Simulation summary

When an In atom (bonded to 5 O at 2.06 to 2.21 Å) in amorphous In2O3 (defect-free, quenched sample 7) is calculated with r²SCAN with semicore states (remark: such values missed their lab check, which had only other elements; a learned potential made the glass), the ¹¹⁵In C_Q is -208 MHz. We ran LAK on r²SCAN geometries on an In atom (bonded to 6 O; 3.64 Å from the defect) at an O vacancy (charge +2; the missing O was bonded to 2 In and 2 Zn; nearest metals Zn at 1.9 Å, In at 1.9 Å, Zn at 2.0 Å, In at 2.5 Å and Zn at 3.0 Å) in indium zinc oxide (amorphous, 1 In per 2 Zn) (remark: such values missed their lab check, which had only other elements; a learned potential made the glass) and found that its ¹¹⁵In C_Q is 170 MHz. We ran r²SCAN with semicore states on an In atom (bonded to 5 O at 2.11 to 2.19 Å) in amorphous mixed oxide of indium, gallium and zinc in the atomic proportions 5:1:6 (defect-free, quenched sample 5) (remark: such values missed their lab check, which had only other elements; a learned potential made the glass) and found that its ¹¹⁵In C_Q is 203 MHz. When an In atom (bonded to 5 O; 3.86 Å from the defect) at interstitial H (charge -1; as a hydroxyl; nearest metals In at 2.4 Å, Ga at 2.6 Å, In at 2.8 Å, Ga at 3.1 Å and Ga at 3.3 Å) in amorphous In-Ga oxide (In:Ga = 1:1) is calculated with LAK on r²SCAN geometries (remark: such values missed their lab check, which had only other elements; a learned potential made the glass; metals trap two of the electrons, and in HSE06 such forms are almost never as stable as charge +1), the ¹¹⁵In C_Q is -164 MHz. When an In atom (bonded to 6 O at 2.14 to 2.21 Å) in amorphous In-Ga-Zn oxide (In:Ga:Zn = 2:3:1) (defect-free, quenched sample 7) is calculated with LAK on r²SCAN geometries (remark: such values missed their lab check, which had only other elements; a learned potential made the glass), the ¹¹⁵In C_Q is 90 MHz. We ran HSE06 on r²SCAN geometries on an In atom (bonded to 6 O; 3.98 Å from the defect) at an O vacancy (charge +2; the missing O was bonded to 4 In; nearest metals In at 2.2 Å, In at 2.5 Å, In at 2.5 Å, In at 2.6 Å and In at 3.1 Å) in amorphous mixed oxide of indium, gallium and zinc in the atomic proportions 4:1:1 (remark: such values missed their lab check, which had only other elements; a learned potential made the glass) and found that its ¹¹⁵In C_Q is -305 MHz. When an In atom (bonded to 5 O; 3.71 Å from the defect) at interstitial H (charge -1; as H on metal; nearest metals In at 1.8 Å, In at 1.9 Å, Zn at 2.9 Å, Zn at 3.0 Å and Zn at 3.2 Å) in indium zinc oxide (amorphous, 1 In per 1 Zn) is calculated with HSE06 on r²SCAN geometries (remark: such values missed their lab check, which had only other elements; a learned potential made the glass; usually not the lowest form at this charge), the ¹¹⁵In C_Q is 139 MHz. When an In atom (with a share of the trapped electrons; neighbours O at 2.17, 2.29, 2.31 and 2.34 Å; nearest metal Ga at 2.60 Å; 3.25 Å from the defect) at interstitial H (charge -1; as a hydroxyl; nearest metals Ga at 2.4 Å, Ga at 2.5 Å, Ga at 2.6 Å, Ga at 2.6 Å and In at 2.8 Å) in amorphous In-Ga oxide (In:Ga = 1:2) is calculated with HSE06 on r²SCAN geometries (remark: such values missed their lab check, which had only other elements; a learned potential made the glass; metals trap two of the electrons, and in HSE06 such forms are almost never as stable as charge +1; includes a lasting rearrangement of the glass), the ¹¹⁵In C_Q is -340 MHz and the asymmetry ηQ of the quadrupole coupling tensor is 0.83. When an In atom (bonded to 6 O; 2.78 Å from the defect) at interstitial H (charge -1; as a hydroxyl; nearest metals In at 2.8 Å, In at 2.9 Å, Ga at 2.9 Å, In at 3.0 Å and In at 3.1 Å) in indium gallium oxide (amorphous, 2 In per 1 Ga) is calculated with LAK on r²SCAN geometries (remark: such values missed their lab check, which had only other elements; a learned potential made the glass; metals trap two of the electrons, and in HSE06 such forms are almost never as stable as charge +1; includes a lasting rearrangement of the glass), the ¹¹⁵In C_Q is 305 MHz. We ran HSE06 on r²SCAN geometries on an In atom (neighbours O at 2.02, 2.27, 2.27 and 2.30 Å; H at 1.77 Å; nearest metal In at 3.01 Å; 1.77 Å from the defect) at an O vacancy holding one H (charge -1; as H on metal; the missing O was bonded to 3 In and 1 Zn; nearest metals In at 1.8 Å, In at 2.3 Å, Zn at 2.7 Å, In at 3.7 Å and In at 3.8 Å) in indium zinc oxide (amorphous, 2 In per 1 Zn) (remark: such values missed their lab check, which had only other elements; a learned potential made the glass; it may ionize in a larger cell; metals trap two of the electrons, and in HSE06 such forms are almost never as stable as charge +1) and found that its ¹¹⁵In C_Q is -463 MHz and its asymmetry ηQ of the quadrupole coupling tensor is 0.28. We ran HSE06 on r²SCAN geometries on an In atom (bonded to 4 O; to 5 O without the defect; 2.60 Å from the defect) at an O vacancy (charge +2; the missing O was bonded to 1 In and 3 Zn; nearest metals Zn at 2.2 Å, Zn at 2.2 Å, In at 2.6 Å, Zn at 2.6 Å and Zn at 3.5 Å) in indium zinc oxide (amorphous, 1 In per 3 Zn) (remark: such values missed their lab check, which had only other elements; a learned potential made the glass) and found that its ¹¹⁵In C_Q is -310 MHz. We ran HSE06 on r²SCAN geometries on an In atom (bonded to 4 O and 1 H; to 5 O without the defect; 1.97 Å from the defect) at an O vacancy holding one H (charge -1; as H on metal; the missing O was bonded to 3 In and 1 Ga; nearest metals In at 2.1 Å, In at 2.2 Å, Ga at 2.5 Å, In at 2.7 Å and In at 3.6 Å) in indium gallium oxide (amorphous, 3 In per 1 Ga) (remark: such values missed their lab check, which had only other elements; a learned potential made the glass; it may ionize in a larger cell; metals trap two of the electrons, and in HSE06 such forms are almost never as stable as charge +1) and found that its ¹¹⁵In C_Q is 264 MHz. When an In atom (bonded to 5 O at 2.07 to 2.19 Å) in amorphous In-Ga-Zn oxide (In:Ga:Zn = 1:1:4) (defect-free, quenched sample 5) is calculated with LAK on r²SCAN geometries (remark: such values missed their lab check, which had only other elements; a learned potential made the glass), the ¹¹⁵In C_Q is 94 MHz. We ran LAK on r²SCAN geometries on an In atom (bonded to 6 O; to 5 O without the defect; 3.02 Å from the defect) at an O vacancy (charge 0; the missing O was bonded to 3 In; nearest metals In at 1.9 Å, In at 1.9 Å, In at 2.5 Å, In at 3.0 Å and Ga at 3.4 Å) in amorphous In-Ga-Zn oxide (In:Ga:Zn = 3:2:1) (remark: such values missed their lab check, which had only other elements; a learned potential made the glass) and found that its ¹¹⁵In C_Q is 379 MHz. When an In atom (bonded to 5 O at 2.05 to 2.29 Å) in amorphous In-Ga-Zn oxide (In:Ga:Zn = 5:1:3) (defect-free, quenched sample 6) is calculated with LAK on r²SCAN geometries (remark: such values missed their lab check, which had only other elements; a learned potential made the glass), the ¹¹⁵In C_Q is 352 MHz. When an In atom (bonded to 6 O; 3.73 Å from the defect) at interstitial H (charge -1; as H on metal; nearest metals In at 1.8 Å, In at 1.9 Å, In at 2.1 Å, Zn at 3.1 Å and In at 3.4 Å) in indium zinc oxide (amorphous, 5 In per 1 Zn) is calculated with HSE06 on r²SCAN geometries (remark: such values missed their lab check, which had only other elements; a learned potential made the glass; the structure isn't a minimum in HSE06; usually not the lowest form at this charge; the sign means little, as η is near 1), the ¹¹⁵In C_Q is 171 MHz. We ran HSE06 on r²SCAN geometries on an In atom (bonded to 5 O; to 4 O without the defect; 2.92 Å from the defect) at interstitial H (charge -1; as a hydroxyl; nearest metals Ga at 2.3 Å, Zn at 2.4 Å, In at 2.9 Å, Zn at 3.1 Å and In at 3.3 Å) in amorphous mixed oxide of indium, gallium and zinc in the atomic proportions 2:1:2 (remark: such values missed their lab check, which had only other elements; a learned potential made the glass; the structure isn't a minimum in HSE06; metals trap two of the electrons, and in HSE06 such forms are almost never as stable as charge +1; includes a lasting rearrangement of the glass; the sign means little, as η is near 1) and found that its ¹¹⁵In C_Q is -311 MHz. When an In atom (bonded to 5 O at 2.04 to 2.22 Å) in amorphous mixed oxide of indium, gallium and zinc in the atomic proportions 1:4:1 (defect-free, quenched sample 3) is calculated with r²SCAN with semicore states (remark: such values missed their lab check, which had only other elements; a learned potential made the glass), the ¹¹⁵In C_Q is 146 MHz. When an In atom (bonded to 5 O; 3.78 Å from the defect) at an O vacancy with one H 3.1 Å away (charge -1; as H on metal; the missing O was bonded to 1 Ga and 2 Zn; the metals nearest to the vacant site are Zn at 1.6 Å, Ga at 1.6 Å, Zn at 2.2 Å, Zn at 2.6 Å and In at 3.3 Å) in amorphous mixed oxide of indium, gallium and zinc in the atomic proportions 2:1:1 is calculated with HSE06 on r²SCAN geometries (remark: such values missed their lab check, which had only other elements; a learned potential made the glass; the structure isn't a minimum in HSE06; it may ionize in a larger cell; metals trap two of the electrons, and in HSE06 such forms are almost never as stable as charge +1), the ¹¹⁵In C_Q is 249 MHz. We ran r2SCAN on an In atom (neighbours O at 2.05, 2.09, 2.15 and 2.18 Å; H at 1.81 Å; nearest metal Zn at 3.08 Å; 1.81 Å from the defect) at interstitial H (charge -1; as H on metal; nearest metals In at 1.8 Å, In at 1.9 Å, In at 3.1 Å, In at 3.3 Å and Ga at 3.4 Å) in amorphous mixed oxide of indium, gallium and zinc in the atomic proportions 3:1:1 (remark: such values missed their lab check, which had only other elements; a learned potential made the glass; usually not the lowest form at this charge; the sign means little, as η is near 1) and found that its ¹¹⁵In C_Q is 148 MHz and its asymmetry ηQ of the quadrupole coupling tensor is 0.97. When an In atom (bonded to 4 O; to 5 O without the defect; 2.54 Å from the defect) at an O vacancy (charge 0; the missing O was bonded to 2 In and 2 Zn; nearest metals In at 1.2 Å, Zn at 2.0 Å, In at 2.5 Å, Zn at 2.7 Å and Zn at 3.6 Å) in indium zinc oxide (amorphous, 1 In per 5 Zn) is calculated with HSE06 on r²SCAN geometries (remark: such values missed their lab check, which had only other elements; a learned potential made the glass), the ¹¹⁵In C_Q is -256 MHz. We ran r2SCAN on an In atom (bonded to 6 O; 3.98 Å from the defect) at an O vacancy with one H 2.5 Å away (charge -1; as H on metal; the missing O was bonded to 4 In; the metals nearest to the vacant site are In at 1.9 Å, In at 2.0 Å, In at 2.5 Å, In at 2.7 Å and Ga at 3.6 Å) in low-density amorphous InGaZnO₄ (5.53 g/cm³) (remark: such values missed their lab check, which had only other elements; a learned potential made the glass; metals trap two of the electrons, and in HSE06 such forms are almost never as stable as charge +1; includes a lasting rearrangement of the glass) and found that its ¹¹⁵In C_Q is 176 MHz and its asymmetry ηQ of the quadrupole coupling tensor is 0.54. We ran r2SCAN on an In atom (bonded to 5 O and 1 H; to 6 O without the defect; 2.14 Å from the defect) at an O vacancy holding one H (charge +1; as H on metal; the missing O was bonded to 3 In and 1 Ga; nearest metals Ga at 1.8 Å, In at 2.2 Å, In at 2.5 Å, In at 2.8 Å and In at 3.6 Å) in amorphous In-Ga-Zn oxide (In:Ga:Zn = 10:1:1) (remark: such values missed their lab check, which had only other elements; a learned potential made the glass; the structure isn't a minimum in HSE06) and found that its ¹¹⁵In C_Q is -199 MHz and its asymmetry ηQ of the quadrupole coupling tensor is 0.89. We ran HSE06 on r²SCAN geometries on an In atom (with a share of the trapped electrons; neighbours O at 2.13, 2.20, 2.20 and 2.52 Å; nearest metal In at 2.96 Å; 4.1 Å from the defect) at an O vacancy holding one H (charge -1; as H on metal; the missing O was bonded to 1 In, 1 Ga and 1 Zn; nearest metals Ga at 1.8 Å, Zn at 2.5 Å, In at 2.6 Å, Zn at 3.0 Å and In at 3.5 Å) in amorphous In-Ga-Zn oxide (In:Ga:Zn = 4:2:3) (remark: such values missed their lab check, which had only other elements; a learned potential made the glass; it may ionize in a larger cell; metals trap two of the electrons, and in HSE06 such forms are almost never as stable as charge +1) and found that its ¹¹⁵In C_Q is -226 MHz and its asymmetry ηQ of the quadrupole coupling tensor is 0.52. We ran r²SCAN with semicore states on an In atom (bonded to 6 O at 2.14 to 2.28 Å) in amorphous mixed oxide of indium, gallium and zinc in the atomic proportions 2:1:3 (defect-free, quenched sample 6) (remark: such values missed their lab check, which had only other elements; a learned potential made the glass) and found that its ¹¹⁵In C_Q is -125 MHz.